Relaxed structures from a DFT study of F on C's site at the Si core of the Frank partial of vacancy type in SiC (P63mc)

They can include metastable forms and reference structures, such as a clean host or a free molecule. Learned potentials proposed many of the starting structures, and made any amorphous part.

The host after the guest has left (360 C and 360 Si atoms), relaxed in r2SCAN:
720
Lattice="15.9459 -19.0004 0.0069 16.0182 19.0004 0.1043 0 0 12.3107" pbc="T T T"
C 14.196 -6.487 0.039
Si 15.982 -5.929 0.047
Si 24.799 -8.042 0.073
C 24.8 -6.171 0.077
Si 26.522 -5.269 0.086
C 16.032 -4.059 0.063
C 10.71 -3.707 0.052
Si 17.796 -3.437 0.056
Si 12.55 -3.335 0.072
Si 22.992 -3.316 0.09
C 26.494 -3.339 0.093
Si 28.159 -2.334 0.112
C 12.693 -1.51 0.136
C 23.157 -1.419 0.125
Si 16.135 -0.935 0.082
Si 29.96 0.356 0.117
C 16.126 0.93 0.083
Si 14.391 1.55 0.137
C 8.988 2.863 0.109
Si 26.543 3.325 0.126
C 14.295 3.41 0.114
Si 10.734 3.744 0.13
Si 16.033 4.056 0.088
C 26.601 5.247 0.115
C 10.689 5.603 0.099
Si 7.118 5.745 0.063
C 16.011 5.93 0.082
Si 23.075 6.331 0.108
Si 12.458 6.374 0.094
C 7.127 7.653 0.064
C 12.469 8.252 0.086
Si 10.66 8.68 0.083
Si 15.992 9.078 0.079
C 10.663 10.562 0.076
Si 14.175 11.552 0.081
C 14.147 13.493 0.084
Si 10.982 -0.869 0.199
C 28.061 -0.27 0.171
C 24.697 3.093 0.151
C 11.045 0.919 0.254
Si 9.225 1.022 0.378
Si 24.48 1.274 0.405
Si 6.354 0.231 1.228
C 7.999 -3.319 1.41
Si 4.457 -2.305 1.441
C 4.491 -0.356 1.371
Si 22.167 1.514 1.395
C 16.782 -16.753 1.515
C 18.617 -14.2 1.536
C 13.233 -14.037 1.545
Si 15.031 -13.488 1.542
C 9.731 -11.097 1.542
C 7.945 -8.385 1.517
Si 11.514 -8.146 1.548
C 6.165 -5.673 1.49
Si 7.971 -5.224 1.472
C 2.628 -2.901 1.48
Si 0.787 0.324 1.487
C 6.349 2.285 1.484
Si 2.663 2.878 1.495
Si 20.406 -13.519 1.554
C 15.042 -11.569 1.555
C 20.401 -11.589 1.576
Si 18.608 -10.996 1.565
Si 13.286 -10.822 1.553
C 18.598 -9.096 1.576
C 13.266 -8.929 1.56
C 23.925 -8.749 1.608
Si 16.83 -8.456 1.572
Si 22.118 -8.307 1.592
C 16.844 -6.567 1.584
C 22.118 -6.438 1.596
C 11.52 -6.264 1.556
Si 18.611 -5.937 1.588
Si 13.34 -5.831 1.579
Si 23.866 -5.712 1.614
C 18.648 -4.064 1.595
C 13.399 -3.982 1.607
C 23.845 -3.891 1.626
Si 15.184 -3.417 1.605
Si 20.398 -3.404 1.592
Si 9.819 -3.011 1.595
Si 25.498 -2.977 1.63
C 29.11 -2.934 1.643
C 15.28 -1.553 1.626
C 20.493 -1.543 1.574
Si 18.734 -0.937 1.587
C 30.892 -0.306 1.64
C 18.696 0.928 1.552
Si 16.96 1.562 1.61
Si 29.187 3.027 1.65
Si 8.038 3.306 1.624
C 16.896 3.439 1.622
C 22.092 3.36 1.577
Si 18.642 4.056 1.599
C 8.029 5.217 1.613
C 13.372 5.84 1.634
C 18.642 5.932 1.61
Si 9.777 6.095 1.633
Si 15.126 6.536 1.623
Si 20.416 6.509 1.611
C 9.797 7.98 1.623
Si 7.982 8.373 1.606
C 15.124 8.422 1.619
C 20.418 8.392 1.617
Si 23.995 8.725 1.635
Si 13.33 8.94 1.623
Si 18.656 9.078 1.614
C 13.319 10.84 1.62
C 18.642 10.977 1.611
Si 11.511 11.297 1.617
Si 22.202 11.417 1.611
Si 16.858 11.634 1.615
C 11.496 13.213 1.619
C 16.841 13.556 1.613
Si 13.217 14.087 1.625
Si 18.639 14.175 1.601
Si 14.971 16.755 1.621
Si 24.23 -1.103 1.695
Si 13.552 -0.915 1.669
Si 27.187 0.53 1.74
C 13.57 0.927 1.691
C 27.365 2.521 1.669
C 11.68 3.321 1.677
Si 23.877 3.801 1.672
Si 13.411 3.989 1.653
C 23.933 5.647 1.659
Si 25.754 6.004 1.652
C 9.951 -1.179 1.77
Si 11.83 1.506 1.766
C 25.263 0.459 1.887
C 8.765 -0.071 2.028
C 7.285 -0.563 2.605
Si 7.182 -2.511 2.905
Si 3.564 0.306 2.948
C 8.833 -5.949 3.029
Si 5.313 -4.946 3.023
C 5.346 -3.002 2.987
C 1.717 -0.324 3.007
C 21.274 0.917 2.975
C 3.585 2.237 3.022
Si 5.404 2.908 3.034
C 14.04 -16.691 3.08
Si 15.873 -16.098 3.062
C 15.913 -14.172 3.077
Si 17.713 -13.556 3.079
Si 12.382 -13.297 3.085
C 17.717 -11.637 3.099
C 12.384 -11.383 3.089
Si 15.943 -10.969 3.097
Si 21.265 -10.886 3.122
Si 10.638 -10.568 3.083
C 15.936 -9.073 3.107
C 21.252 -8.997 3.127
C 10.601 -8.676 3.083
Si 14.178 -8.365 3.103
Si 19.473 -8.435 3.119
Si 8.847 -7.848 3.055
C 14.196 -6.487 3.116
C 19.481 -6.547 3.127
Si 15.982 -5.929 3.124
Si 21.236 -5.866 3.134
Si 10.661 -5.571 3.094
C 16.032 -4.059 3.14
C 21.254 -3.999 3.136
C 10.71 -3.707 3.13
Si 17.796 -3.437 3.134
C 17.876 -1.564 3.132
Si 21.36 -0.913 3.106
Si 19.539 1.551 3.076
C 19.493 3.422 3.132
Si 21.249 3.991 3.122
C 5.383 4.871 3.084
Si 7.118 5.745 3.141
C 21.277 5.852 3.149
C 7.127 7.653 3.142
Si 19.539 11.588 3.149
C 19.529 13.508 3.14
Si 17.727 16.751 3.127
Si 24.798 -8.042 3.151
C 24.8 -6.171 3.155
Si 26.522 -5.269 3.164
Si 12.55 -3.335 3.15
Si 22.992 -3.316 3.167
C 26.494 -3.339 3.17
Si 28.159 -2.334 3.189
C 12.693 -1.51 3.213
C 23.157 -1.419 3.202
Si 16.135 -0.935 3.16
C 28.061 -0.27 3.248
Si 29.96 0.356 3.195
C 16.127 0.93 3.161
Si 14.391 1.55 3.215
C 8.988 2.863 3.187
C 24.697 3.093 3.229
Si 26.543 3.325 3.203
C 14.295 3.41 3.192
Si 10.734 3.744 3.207
Si 16.033 4.056 3.165
C 26.601 5.247 3.193
C 10.689 5.603 3.177
C 16.011 5.93 3.16
Si 23.075 6.331 3.186
Si 12.458 6.374 3.172
Si 17.771 6.572 3.151
C 23.077 8.205 3.174
C 12.469 8.252 3.163
C 17.769 8.464 3.153
Si 10.66 8.68 3.161
Si 21.322 8.957 3.158
Si 15.992 9.078 3.157
C 10.663 10.562 3.154
C 21.304 10.848 3.151
C 15.975 10.981 3.155
Si 14.175 11.552 3.159
C 14.147 13.493 3.161
Si 15.929 14.188 3.154
C 15.903 16.117 3.154
Si 10.982 -0.869 3.277
C 11.045 0.919 3.332
Si 9.225 1.022 3.455
Si 24.479 1.274 3.482
Si 6.354 0.231 4.306
C 4.491 -0.356 4.449
Si 7.971 -5.224 4.549
C 7.999 -3.319 4.488
Si 4.457 -2.305 4.519
Si 22.167 1.514 4.472
C 16.782 -16.753 4.592
C 18.617 -14.2 4.614
C 13.233 -14.037 4.623
Si 15.031 -13.488 4.62
Si 20.406 -13.519 4.631
C 15.042 -11.569 4.633
C 9.731 -11.097 4.62
Si 18.608 -10.996 4.643
Si 13.286 -10.822 4.63
C 13.266 -8.929 4.637
Si 16.83 -8.456 4.65
C 7.945 -8.385 4.595
Si 11.514 -8.146 4.626
C 11.52 -6.264 4.634
C 6.165 -5.673 4.567
C 2.628 -2.901 4.558
Si 0.787 0.324 4.565
C 18.696 0.928 4.63
C 6.349 2.285 4.561
Si 2.663 2.878 4.573
C 20.401 -11.589 4.653
C 18.598 -9.096 4.654
C 23.925 -8.749 4.686
Si 22.118 -8.307 4.67
C 16.844 -6.567 4.662
C 22.118 -6.438 4.674
Si 18.611 -5.937 4.666
Si 13.34 -5.831 4.656
Si 23.866 -5.712 4.692
C 18.648 -4.064 4.672
C 13.399 -3.982 4.685
C 23.845 -3.891 4.704
Si 15.184 -3.417 4.682
Si 20.398 -3.404 4.67
Si 9.819 -3.011 4.672
Si 25.498 -2.977 4.708
C 29.11 -2.934 4.721
C 15.28 -1.553 4.703
C 20.493 -1.543 4.652
Si 13.552 -0.915 4.746
Si 18.734 -0.937 4.665
C 30.892 -0.306 4.718
Si 16.96 1.562 4.688
C 27.365 2.521 4.746
Si 29.187 3.027 4.727
Si 8.038 3.306 4.702
C 16.896 3.439 4.7
C 22.092 3.36 4.655
Si 23.877 3.801 4.749
Si 13.411 3.989 4.731
Si 18.642 4.056 4.677
C 8.029 5.217 4.69
C 23.933 5.647 4.736
C 13.373 5.84 4.711
C 18.642 5.932 4.688
Si 25.754 6.004 4.73
Si 9.777 6.095 4.71
Si 15.126 6.536 4.7
Si 20.416 6.509 4.689
C 9.797 7.98 4.7
Si 7.982 8.373 4.683
C 15.124 8.422 4.696
C 20.418 8.392 4.694
Si 23.995 8.725 4.712
Si 13.33 8.94 4.701
Si 18.656 9.078 4.692
C 13.319 10.84 4.697
C 18.642 10.977 4.689
Si 11.511 11.297 4.694
Si 22.202 11.417 4.689
Si 16.858 11.634 4.693
C 11.496 13.213 4.696
C 16.841 13.556 4.691
Si 13.217 14.087 4.702
Si 18.639 14.175 4.678
Si 14.971 16.755 4.699
C 9.951 -1.179 4.848
Si 24.23 -1.103 4.772
Si 27.187 0.53 4.818
C 13.57 0.927 4.769
Si 11.83 1.506 4.843
C 11.68 3.321 4.755
C 25.262 0.46 4.964
C 8.765 -0.071 5.106
C 7.285 -0.563 5.683
Si 7.182 -2.511 5.983
Si 3.564 0.306 6.026
Si 15.873 -16.098 6.14
Si 8.847 -7.848 6.133
C 8.833 -5.949 6.106
Si 5.313 -4.946 6.101
C 5.346 -3.002 6.064
C 1.717 -0.324 6.085
C 21.275 0.917 6.052
C 3.585 2.237 6.1
Si 5.404 2.908 6.112
C 14.04 -16.691 6.158
C 15.913 -14.172 6.155
Si 17.713 -13.556 6.157
Si 12.382 -13.297 6.163
C 17.717 -11.637 6.177
C 12.384 -11.383 6.167
Si 15.943 -10.969 6.174
Si 21.265 -10.886 6.2
Si 10.638 -10.568 6.16
C 15.936 -9.073 6.185
C 21.252 -8.997 6.204
C 10.601 -8.676 6.16
Si 14.178 -8.365 6.18
Si 19.473 -8.435 6.196
Si 24.799 -8.042 6.229
C 14.196 -6.487 6.194
C 19.481 -6.547 6.205
C 24.8 -6.171 6.232
Si 15.982 -5.929 6.202
Si 21.236 -5.866 6.211
Si 10.661 -5.571 6.172
Si 26.522 -5.269 6.242
C 16.032 -4.059 6.218
C 21.254 -3.999 6.213
C 10.71 -3.707 6.208
Si 17.796 -3.437 6.211
Si 12.55 -3.335 6.228
Si 22.992 -3.316 6.245
C 26.494 -3.339 6.248
C 17.876 -1.564 6.209
Si 16.135 -0.935 6.237
Si 21.36 -0.913 6.184
C 16.127 0.93 6.238
Si 19.539 1.552 6.154
C 19.493 3.422 6.21
Si 21.249 3.991 6.199
Si 16.033 4.056 6.243
C 5.383 4.871 6.162
Si 7.118 5.745 6.218
C 16.011 5.93 6.238
C 21.277 5.852 6.227
Si 12.458 6.374 6.249
Si 17.771 6.572 6.229
C 7.127 7.653 6.219
C 12.469 8.252 6.241
C 17.769 8.464 6.23
Si 10.66 8.68 6.238
Si 21.322 8.957 6.235
Si 15.992 9.078 6.234
C 10.663 10.562 6.232
C 21.304 10.848 6.228
C 15.975 10.981 6.232
Si 14.175 11.552 6.236
Si 19.539 11.588 6.227
C 14.147 13.493 6.239
C 19.529 13.508 6.217
Si 15.929 14.188 6.232
C 15.903 16.117 6.232
Si 17.727 16.751 6.205
Si 28.159 -2.334 6.267
C 12.693 -1.51 6.291
C 23.157 -1.419 6.28
C 28.061 -0.27 6.326
Si 29.96 0.356 6.272
Si 14.391 1.55 6.293
C 8.988 2.863 6.264
C 24.697 3.093 6.306
Si 26.543 3.325 6.281
C 14.295 3.41 6.27
Si 10.734 3.744 6.285
C 26.601 5.247 6.27
C 10.689 5.603 6.254
Si 23.075 6.331 6.264
C 23.077 8.205 6.252
Si 10.982 -0.869 6.355
C 11.045 0.919 6.41
Si 9.225 1.022 6.533
Si 24.48 1.274 6.561
Si 6.354 0.231 7.384
C 4.491 -0.356 7.526
C 6.165 -5.673 7.645
Si 7.971 -5.224 7.627
C 7.999 -3.319 7.566
C 2.628 -2.901 7.636
Si 4.457 -2.305 7.596
Si 0.787 0.324 7.642
Si 22.167 1.514 7.55
C 6.349 2.285 7.639
C 16.782 -16.753 7.67
C 18.617 -14.2 7.691
C 13.233 -14.037 7.7
Si 15.031 -13.488 7.697
Si 20.406 -13.519 7.709
C 15.042 -11.569 7.71
C 20.401 -11.589 7.731
C 9.731 -11.097 7.697
Si 18.608 -10.996 7.721
Si 13.286 -10.822 7.708
C 18.598 -9.096 7.731
C 13.266 -8.929 7.715
Si 16.83 -8.456 7.728
C 7.945 -8.385 7.672
Si 22.118 -8.307 7.748
Si 11.514 -8.146 7.703
C 16.844 -6.567 7.739
C 11.52 -6.264 7.712
Si 18.611 -5.937 7.743
Si 13.34 -5.831 7.734
Si 20.398 -3.404 7.748
Si 9.819 -3.011 7.75
C 20.493 -1.543 7.729
Si 18.734 -0.937 7.743
C 18.696 0.928 7.708
Si 2.663 2.878 7.65
C 22.092 3.36 7.732
C 23.925 -8.749 7.763
C 22.118 -6.438 7.752
Si 23.866 -5.712 7.77
C 18.648 -4.064 7.75
C 13.399 -3.982 7.763
C 23.845 -3.891 7.781
Si 15.184 -3.417 7.76
Si 25.498 -2.977 7.785
C 29.11 -2.934 7.799
C 15.28 -1.553 7.781
Si 24.23 -1.103 7.85
Si 13.552 -0.915 7.824
C 30.892 -0.306 7.795
C 13.57 0.927 7.846
Si 16.96 1.562 7.766
C 27.365 2.521 7.824
Si 29.187 3.027 7.805
Si 8.038 3.306 7.78
C 11.68 3.321 7.832
C 16.897 3.439 7.778
Si 23.877 3.801 7.827
Si 13.411 3.989 7.809
Si 18.642 4.056 7.755
C 8.029 5.217 7.768
C 23.933 5.647 7.814
C 13.372 5.84 7.789
C 18.642 5.932 7.765
Si 25.754 6.004 7.808
Si 9.777 6.095 7.788
Si 15.126 6.536 7.778
Si 20.416 6.509 7.767
C 9.797 7.98 7.778
Si 7.982 8.373 7.761
C 15.124 8.422 7.774
C 20.418 8.392 7.772
Si 23.995 8.725 7.79
Si 13.33 8.94 7.778
Si 18.656 9.078 7.769
C 13.319 10.84 7.775
C 18.642 10.977 7.767
Si 11.511 11.297 7.772
Si 22.202 11.417 7.767
Si 16.858 11.634 7.77
C 11.496 13.213 7.774
C 16.841 13.556 7.769
Si 13.217 14.087 7.78
Si 18.639 14.175 7.756
Si 14.971 16.755 7.776
C 9.951 -1.179 7.926
Si 27.187 0.53 7.895
Si 11.83 1.506 7.921
C 25.263 0.459 8.042
C 8.765 -0.071 8.184
C 7.285 -0.563 8.761
C 5.346 -3.002 9.142
Si 7.182 -2.511 9.061
Si 3.564 0.306 9.103
C 21.274 0.917 9.13
C 14.04 -16.691 9.235
Si 15.873 -16.098 9.217
C 15.913 -14.172 9.232
Si 17.713 -13.556 9.234
Si 12.382 -13.297 9.241
C 12.384 -11.383 9.245
Si 10.638 -10.568 9.238
C 10.601 -8.676 9.238
Si 8.847 -7.848 9.21
C 8.833 -5.949 9.184
Si 10.661 -5.571 9.249
Si 5.313 -4.946 9.178
C 1.717 -0.324 9.163
Si 19.539 1.551 9.231
C 3.585 2.237 9.178
Si 5.404 2.908 9.19
C 5.383 4.871 9.239
C 17.717 -11.637 9.255
Si 15.943 -10.969 9.252
Si 21.265 -10.886 9.277
C 15.936 -9.073 9.263
C 21.252 -8.997 9.282
Si 14.178 -8.365 9.258
Si 19.473 -8.435 9.274
Si 24.799 -8.042 9.306
C 14.196 -6.487 9.272
C 19.481 -6.547 9.282
C 24.8 -6.171 9.31
Si 15.982 -5.929 9.28
Si 21.236 -5.866 9.289
Si 26.522 -5.269 9.319
C 16.032 -4.059 9.296
C 21.254 -3.999 9.291
C 10.71 -3.707 9.285
Si 17.796 -3.437 9.289
Si 12.55 -3.335 9.305
Si 22.992 -3.316 9.323
C 26.494 -3.339 9.326
Si 28.159 -2.334 9.345
C 17.876 -1.564 9.287
Si 16.135 -0.935 9.315
Si 21.36 -0.913 9.261
C 16.127 0.93 9.316
C 8.988 2.863 9.342
C 14.295 3.41 9.347
C 19.493 3.422 9.288
Si 21.249 3.991 9.277
Si 16.033 4.056 9.321
C 26.601 5.247 9.348
C 10.689 5.603 9.332
Si 7.118 5.745 9.296
C 16.011 5.93 9.315
C 21.277 5.852 9.305
Si 23.075 6.331 9.341
Si 12.458 6.374 9.327
Si 17.771 6.572 9.306
C 7.127 7.653 9.297
C 23.077 8.205 9.329
C 12.469 8.252 9.319
C 17.769 8.464 9.308
Si 10.66 8.68 9.316
Si 21.322 8.957 9.313
Si 15.992 9.078 9.312
C 10.663 10.562 9.309
C 21.304 10.848 9.306
C 15.975 10.981 9.31
Si 14.175 11.552 9.314
Si 19.539 11.588 9.304
C 14.147 13.493 9.317
C 19.529 13.508 9.295
Si 15.929 14.188 9.309
C 15.903 16.117 9.309
Si 17.727 16.751 9.282
C 12.693 -1.51 9.369
C 23.157 -1.419 9.358
Si 10.982 -0.869 9.432
C 28.061 -0.27 9.404
Si 29.96 0.356 9.35
Si 14.391 1.55 9.37
C 24.697 3.093 9.384
Si 26.543 3.324 9.359
Si 10.734 3.744 9.363
C 11.045 0.919 9.487
Si 9.225 1.022 9.611
Si 24.479 1.274 9.638
Si 6.354 0.231 10.461
C 7.999 -3.319 10.643
C 4.491 -0.356 10.604
Si 22.167 1.514 10.628
C 16.782 -16.753 10.748
C 7.945 -8.385 10.75
C 6.165 -5.673 10.723
Si 7.971 -5.224 10.705
C 2.628 -2.901 10.713
Si 4.457 -2.305 10.674
Si 0.787 0.324 10.72
C 6.349 2.285 10.717
Si 2.663 2.878 10.728
C 18.617 -14.2 10.769
C 13.233 -14.037 10.778
Si 15.031 -13.488 10.775
Si 20.406 -13.519 10.786
C 15.042 -11.569 10.788
C 20.401 -11.589 10.809
C 9.731 -11.097 10.775
Si 18.608 -10.996 10.798
Si 13.286 -10.822 10.786
C 18.598 -9.096 10.809
C 13.266 -8.929 10.793
C 23.925 -8.749 10.841
Si 16.83 -8.456 10.805
Si 22.118 -8.307 10.825
Si 11.514 -8.146 10.781
C 16.844 -6.567 10.817
C 22.118 -6.438 10.829
C 11.52 -6.264 10.789
Si 18.611 -5.937 10.821
Si 13.34 -5.831 10.812
Si 23.866 -5.712 10.847
C 18.648 -4.064 10.828
C 13.399 -3.982 10.84
Si 15.184 -3.417 10.838
Si 20.398 -3.404 10.826
Si 9.819 -3.011 10.828
C 20.493 -1.544 10.807
Si 18.734 -0.937 10.82
C 18.696 0.928 10.786
Si 16.96 1.562 10.843
C 22.092 3.36 10.81
Si 18.642 4.056 10.832
C 8.029 5.217 10.846
C 18.642 5.932 10.843
Si 20.416 6.509 10.844
Si 7.982 8.373 10.839
C 20.418 8.392 10.85
Si 18.656 9.078 10.847
C 18.642 10.977 10.844
Si 11.511 11.297 10.85
Si 22.202 11.417 10.844
Si 16.858 11.634 10.848
C 16.841 13.556 10.846
Si 18.639 14.175 10.834
C 23.845 -3.891 10.859
Si 25.498 -2.977 10.863
C 29.11 -2.934 10.876
C 15.28 -1.553 10.859
Si 24.23 -1.103 10.928
Si 13.552 -0.915 10.902
C 30.892 -0.306 10.873
C 13.57 0.927 10.924
C 27.365 2.521 10.902
Si 29.187 3.027 10.883
Si 8.038 3.306 10.857
C 11.68 3.321 10.91
C 16.896 3.439 10.855
Si 23.877 3.801 10.905
Si 13.411 3.989 10.886
C 23.933 5.647 10.892
C 13.373 5.84 10.867
Si 25.754 6.004 10.885
Si 9.777 6.095 10.865
Si 15.126 6.536 10.856
C 9.797 7.98 10.856
C 15.124 8.422 10.852
Si 23.995 8.725 10.868
Si 13.33 8.94 10.856
C 13.319 10.84 10.853
C 11.496 13.213 10.852
Si 13.217 14.087 10.858
Si 14.971 16.755 10.854
C 9.951 -1.179 11.003
Si 27.187 0.53 10.973
Si 11.83 1.506 10.999
C 25.263 0.459 11.12
C 8.765 -0.071 11.261
C 7.285 -0.563 11.838
Si 7.182 -2.511 12.138
C 5.346 -3.002 12.22
C 1.717 -0.324 12.24
Si 3.564 0.306 12.181
C 21.274 0.917 12.208
C 14.04 -16.691 12.313
Si 15.873 -16.098 12.295
C 15.913 -14.172 12.31
Si 17.713 -13.556 12.312
Si 12.382 -13.297 12.318
C 17.717 -11.637 12.332
C 12.384 -11.383 12.322
Si 15.943 -10.969 12.33
Si 10.638 -10.568 12.315
C 15.936 -9.073 12.34
C 10.601 -8.676 12.315
Si 14.178 -8.365 12.336
Si 8.847 -7.848 12.288
C 8.833 -5.949 12.261
Si 10.661 -5.571 12.327
Si 5.313 -4.946 12.256
Si 21.36 -0.913 12.339
Si 19.539 1.552 12.309
C 3.585 2.237 12.256
Si 5.404 2.908 12.267
C 5.383 4.871 12.317
Si 21.265 -10.886 12.355
C 21.252 -8.997 12.36
Si 19.473 -8.435 12.352
C 19.481 -6.547 12.36
Si 21.236 -5.866 12.367
C 21.254 -3.999 12.369
C 17.876 -1.564 12.365
C 19.493 3.422 12.365
Si 21.249 3.991 12.355
C 21.277 5.852 12.382
Si 17.771 6.572 12.384
C 23.077 8.205 12.407
C 17.769 8.464 12.386
Si 21.322 8.957 12.391
C 21.304 10.848 12.384
C 15.975 10.981 12.388
Si 19.539 11.588 12.382
C 19.529 13.508 12.373
Si 15.929 14.188 12.387
C 15.903 16.117 12.387
Si 17.727 16.751 12.36
